| Compound | Method | Remark | Migration barrier of the Cu interstitial or interstitialcy (along [11-1]) [eV] |
|---|---|---|---|
| Cu diffusion along the Σ3 (112)[1-10] symmetric tilt grain boundary in fcc Ir | r2SCAN meta-GGA | this method missed its lab check; may depend on the cell's width | 2.52 |